Within DFT (r2SCAN), SrCaAg2As2 (P-3m1) is found to have an elastic constant C44 of 28.70 GPa, a Poisson's ratio (Hill average) of 0.256, a longitudinal speed of sound in a polycrystal of 4.222 km/s, a transverse speed of sound in a polycrystal of 2.418 km/s and an elastic Debye temperature of 278.8 K.

MoPd2 (I4/mmm) was studied in SevenNet-l3i5 (machine-learned potential), where its elastic constant C44 equals 82.05 GPa, its Poisson's ratio (Hill average) equals 0.372, its longitudinal speed of sound in a polycrystal equals 4.711 km/s, its transverse speed of sound in a polycrystal equals 2.124 km/s and its elastic Debye temperature equals 286.6 K.

Within PET-OMat-S (machine-learned potential), Mn₂CoIrPt₄ (P4/mmm) (1 + 1 superlattice) is found to have an elastic constant C44 of 140.7 GPa, a Poisson's ratio (Hill average) of 0.135, a longitudinal speed of sound in a polycrystal of 3.972 km/s, a transverse speed of sound in a polycrystal of 2.581 km/s and an elastic Debye temperature of 348.2 K.

ZrTiGe (P4/nmm) was studied in PET-OMAD-S (machine-learned potential), where its elastic constant C44 equals 64.39 GPa, its highest zone-centre vibration of the computed cell equals 300.9 cm⁻¹ and its Poisson's ratio (Hill average) equals 0.312.